Computed values

* Al2La5Se2 [Cmce]: r2SCAN+rVV10 density of states at the Fermi level 0.92 per eV per atom
* NiAgS2 [R-3m]: HSE06 hybrid DFT magnitude of the largest Ni magnetic moment within atomic spheres 1.12 μB
* AlZnON [Pmc2_1]: r2SCAN meta-GGA Pugh's ratio B/G 2.23, compressional wave velocity 7.52 km s⁻¹, shear sound velocity 3.98 km s⁻¹, average sound speed v_avg 4.45 km s⁻¹, Debye temperature 594 K, minimum phonon thermal conductivity 1.7 W/mK
* La2SeF4 [R-3m]: r2SCAN meta-GGA G 44.4 GPa, Young's modulus of elasticity 116 GPa, transverse contraction ratio 0.31, ρ_calc 6.10 g/cm^3, bulk modulus 97.9 GPa, universal anisotropy index (5G_V/GR + KV/KR − 6) 0.55
* Ba2Pt6GeB [R-3m]: r2SCAN meta-GGA real part ε1 of the complex permittivity for 633 nm light 0.94, absorptive part ε2 of the complex permittivity for 633 nm light 17
* Zn5In2Te8 [I-4m2]: r2SCAN+rVV10 cell volume per atom 30.6 Å³/atom
* Fe7PtN2 [Fm-3m]: r2SCAN meta-GGA imaginary part of the interband dielectric function at 3 eV 13, imaginary part of the interband dielectric function at 5 eV 8.6
* SrMnGe2O6 [C2/c]: r2SCAN+U size of the Mn NMR quadrupolar coupling CQ 10.2 MHz, Mn NQR frequency ν_NQR (highest line) 2.74 MHz, principal component of the electric field gradient at the germanium site -11.6 ×10²¹ V/m², germanium electric field gradient (EFG) asymmetry parameter 0.62, size of the Ge NMR quadrupolar coupling CQ 55.2 MHz, Ge NQR frequency ν_NQR (highest line) 8.91 MHz
* SrNi2F6 [P-31m]: HSE06 hybrid DFT theoretical bandgap 6.34 eV
* Cr4Bi3YO12 [Pm]: r2SCAN+U Pugh's ratio B/G 2.11, compressional wave velocity 6.27 km s⁻¹, shear sound velocity 3.38 km s⁻¹, average sound speed v_avg 3.77 km s⁻¹, Debye temperature 497 K, minimum phonon thermal conductivity 1.4 W/mK
* Sc7PtCl12 [R-3]: r2SCAN shifted to the HSE06 gap RI at 589 nm (polarization ⊥ c) 2.85, refractive index for 589 nm light polarised parallel to the c-axis 1.63
* Ba3LaTi4O12 [P4/mmm]: r2SCAN+U net magnetization 0.05 μB/atom
* Ag2Nb2P6O21 [P6_3/m]: r2SCAN meta-GGA elastic constant C11 45.5 GPa, elastic constant C12 14.7 GPa, elastic constant C13 14.9 GPa, elastic constant C33 104 GPa, elastic constant C44 27.7 GPa
* Al2CaSi3O10 [Cc]: r2SCAN meta-GGA mean atoms-in-molecules (AIM) basin volume for Ca 13.6 Å3, mean atoms-in-molecules (AIM) basin volume for Al 3.5 Å3, mean atoms-in-molecules (AIM) basin volume for Si 2.8 Å3, mean atoms-in-molecules (AIM) basin volume for O 18.2 Å3
* Zr4SiTe5 [C2/m]: r2SCAN+rVV10 R at λ = 450 nm 33 %, R at λ = 550 nm 41 %, R at λ = 633 nm 44 %, R at λ = 650 nm 45 %
* AlRuHf [P-62m]: r2SCAN meta-GGA mean atoms-in-molecules (AIM) basin volume for Hf 13.9 Å3, mean atoms-in-molecules (AIM) basin volume for Ru 26.8 Å3, mean atoms-in-molecules (AIM) basin volume for Al 9.2 Å3
* SrMg8Ga4 [I4/mmm]: r2SCAN meta-GGA real part ε1 of the complex permittivity for 633 nm light -20, absorptive part ε2 of the complex permittivity for 633 nm light 22
* Co3V2O8 (cobalt orthovanadate) [Cmc2_1]: r2SCAN+U valence band effective density of states Nv at 300 K 7.5e+19 cm⁻³, energy separation to the next valence band of the same spin 0.01 eV, splitting between the highest spin-up and highest spin-down valence states 0.08 eV
* Ba2SrCa6 [C2/m]: r2SCAN meta-GGA Ba 5p PDOS per atom integrated over occupied states 6.0, occupied Ba 5p band center relative to the Fermi level -14.54 eV
* MoMnN2 [Pbcm]: r2SCAN meta-GGA mean net atomic charge of Mn from Bader analysis 1.33 e, mean net atomic charge of Mo from Bader analysis 1.65 e, mean net atomic charge of N from Bader analysis -1.49 e
* HoPdGe [Pmmn]: r2SCAN meta-GGA cell volume per atom 19.1 Å³/atom
* CuMg2TeO6 [P1]: r2SCAN shifted to the HSE06 gap refractive index n (λ → ∞) 1.87, high-frequency dielectric constant 3.48, RI at 589 nm 1.90, birefringence Δn at long wavelengths 0.073, birefringence at 589 nm 0.087, Vd 32
* C18H20N4NiO6 [P-1]: HSE06 hybrid DFT theoretical minimum direct energy gap 4.51 eV
* MoRb2Se4 [Pnma]: r2SCAN+rVV10 formation energy relative to the convex hull 0.0 meV/atom, cohesive energy (E_coh) 3.62 eV/atom, ρ_calc 4.23 g/cm^3
* AcBaF5 [C2/c]: r2SCAN meta-GGA mean net atomic charge of Ba from Bader analysis 1.74 e, mean net atomic charge of Ac from Bader analysis 2.47 e, mean net atomic charge of F from Bader analysis -0.84 e
* TiZr3Mg [C2/m]: r2SCAN meta-GGA spectral width of the indefinite-permittivity range 0.00 eV, mean imaginary dielectric constant ε₂ due to interband transitions at wavelengths of 800 to 2500 nm 50
* Th3P4-type La3S4: r2SCAN meta-GGA G 26.4 GPa, Young's modulus of elasticity 71.4 GPa, transverse contraction ratio 0.35, ρ_calc 5.39 g/cm^3, bulk modulus 78.9 GPa, universal anisotropy index (5G_V/GR + KV/KR − 6) 0.04 [observed: density = 5.44 g/cm³ (x-ray), bulk modulus = 74 GPa]
* ScCuLi2O4 [I-4m2]: r2SCAN meta-GGA cell volume per atom 9.2 Å³/atom
* Ag2IrBa8 [C2/m]: r2SCAN+rVV10 smallest silver–silver separation d_min 2.88 angstrom, minimum barium–iridium bond distance d_min 2.97 angstrom, minimum barium–silver bond distance d_min 3.32 angstrom
* C28H16Br4N4 [P-1]: r2SCAN+rVV10 shifted to the HSE06 gap n(589 nm) at 18° from the b axis 1.75, refractive index n for 589 nm light polarised at 34° to the c axis 2.29, RI at 589 nm (vibration direction 43° from a) 2.58
* ZnHfGe [P4/nmm]: r2SCAN meta-GGA Hf 5d PDOS per atom integrated over occupied states 3.4, occupied Hf 5d band center relative to the Fermi level -2.76 eV, Zn 3d PDOS per atom integrated over occupied states 9.9, occupied Zn 3d band center relative to the Fermi level -8.30 eV, Ge 4s PDOS per atom integrated over occupied states 1.4, occupied Ge 4s band center relative to the Fermi level -9.93 eV
* AgMg4Ba [Pmma]: r2SCAN meta-GGA partial DOS of Ba 5d states at EF per eV and Ba atom 1.40, partial DOS of Ag 4d states at EF per eV and Ag atom 0.027